First-principles data

Compound  Symmetry  System  Method  Remark  Result  experimental value
SrSn2Ge2  P-3m1  -  PBEsol  -  bulk modulus 43 GPa  -
HfWMo2Si8  Cmmm  neutral C(i), 24-atom cell  PBEsol  -  density of states within about 0.4 eV of the Fermi level 0.288 states/eV per atom  -
Cd5Zn3S7Se  P3m1  neutral V(Cd) (site 3 of 5), 48-atom cell  HSE06  doubtful  net spin moment of the cell 0.000 μB; largest spin moment on one atom 0.133 μB  -
CoPt3Ni3  -  (010) film, about 7 Å thick (on the ordered crystal's own axes), with Au for the outermost Pt  PBEsol  -  work function 5.15 eV  -
Mg3MoO6  R3  Au(Mg) (site 2 of 3), 16.7% Au  MGGAC  -  net spin moment of the cell 0.996 μB; largest spin moment on one atom 0.461 μB  -
SbAsSSe2  Cm  -  r2SCAN+D4  -  hole mass (harmonic mean over directions) 0.547 m_e; median energy of the optical transitions 2.716 eV; energy of mixing from Sb2SSe2 and As2SSe2 in the R-3m structure -2.334 meV/atom  -
2H-YCuO2  -  Ni(Cu), 1 in 8  HSE06  doubtful  theoretical widest gap near the Fermi level 2.064 eV  undoped YCuO2 (phase not stated): optical gap = 3.5 eV
Sr2MgBi2  Cmc21  -  PBEsol  without LO-TO splitting  top optical phonon 233 cm⁻¹  -
antiperovskite Sc3InN  -  C(N), 1 in 8  r2SCAN  -  density of states within about 0.4 eV of the Fermi level 0.432 states/eV per atom  -
Sc3PdGa5  P-62m  -  PBEsol  -  energy of formation -0.78 eV per atom  -
hexagonal MoSi2  -  -  r2SCAN  -  lattice constant a 4.587 Å; lattice constant c 6.581 Å  a = 4.605, c = 6.56 Å (CrSi2 type, low-temperature phase)
NbVMoSi2  Cmmm  -  HSE06  -  theoretical band gap 0.00 eV  -
NbWSi2C4  P3m1  (11-20) surface, 7.8 Å film  HISS  doubtful: it includes the strain energy of another functional's geometry  surface energy 1.97 J/m²  -
La2Pd4As3Te  C222  Si(As) (5-fold site), 1 in 9  HSE06  -  density of states within about 0.4 eV of the Fermi level 0.324 states/eV per atom  -
VIrAl2 (1 1 0)  Fm-3m  8.5 Å film  PBEsol+DMFT  -  largest lasting moment of a d shell in the paramagnet 2.960 μB; largest instantaneous moment of a d shell 3.244 μB  -
Be2Ge2PSb2As  P1  -  r2SCAN  -  density 4.884 g/cm³; mean distance to the nearest neighbour 2.301 Å; lattice constant a 5.587 Å; lattice constant b 5.596 Å; lattice constant c 6.830 Å; mean distance from As to its 4 nearest neighbours 2.359 Å  -
trirutile Ta2VO6  -  Se(O) (site 2 of 2), 1 in 24  r2SCAN  not the ground state  substitution energy 6.19 eV  -
Cd4HgS4Se  Cm  (010) surface, 4.2 Å film  r2SCAN+rVV10  -  surface energy 0.44 J/m²  -
L21 TiCu2Al  -  Zr(Ti), 1 in 8  r2SCAN+SOC  -  substitution energy -0.10 eV  -
CsAgO  I4/mmm  neutral Ag vacancy, 36-atom cell  DD-RSH-CAM  doubtful: the cell's symmetry or starting geometry may have kept it from a lower structure  theoretical widest gap near the Fermi level 1.585 eV; theoretical gap between filled and empty levels 0.979 eV; largest spin moment on one atom 0.550 μB  -
Au5Ag (10-10)  P-62m  17.2 Å film  r2SCAN+SOC  -  work function 5.00 eV  -
SrSeO3 (0 0 1)  P21/m  18.7 Å film  WC  -  ionization potential 5.33 eV  -
CaSn2Te3  P-3m1  -  MACE-MPA-0 (machine-learned potential)  -  elastic constant C44 31.66 GPa; Poisson's ratio (Hill average) 0.263; longitudinal speed of sound in a polycrystal 3.454 km/s; transverse speed of sound in a polycrystal 1.960 km/s; elastic Debye temperature 201.7 K  -
CaRuB  P4/nmm  -  r2SCAN+SOC  -  volume 21.3 Å³ per atom  -
beta-MgMoO4  C2/m  Sb(Mo) (site 2 of 2), 1 in 4  PBEsol  -  net spin moment of the cell 1 μB; largest spin moment on one atom 0.237 μB  -
Hf3ZrC3N  Cm  -  HSE06  -  density of states within about 0.4 eV of the Fermi level 0.128 states/eV per atom  -
Mg2SiO4  Cmc21  Sc(Mg) (4-fold site), 1 in 12  PBEsol  -  substitution energy 0.75 eV  -
La2Ni2GeSi  P4mm  neutral Ge(Si), 24-atom cell  r2SCAN  -  mean outward shift of the defect site's first shell of neighbours 0.080 Å; largest shift of a host atom 0.082 Å  -
rhombohedral Bi2Te3  R-3m  free-standing 2D crystal, 2 layers  HSE06  -  electron affinity 4.37 eV  Bi2Te3 (R-3m): electron affinity = 5.2 eV
Y6GaTe5  C2/m  Ti substituting for Y (site 1 of 2), 1 in 18  HSE06  -  substitution energy 1.73 eV  -
Sc4RuZnGa2  R-3m  -  PBEsol  without LO-TO splitting  top optical phonon 264 cm⁻¹  -
MgInVO4  Imma  Pb(In), 1 in 4  HSE12s  -  net spin moment of the cell 7 μB; largest spin moment on one atom 1.853 μB  -